{"formula": "ordered YGe₀.₅Si₀.₅", "sg": "No. 38", "xc": "r2SCAN", "states at the Fermi level [per eV per atom]": 0.45}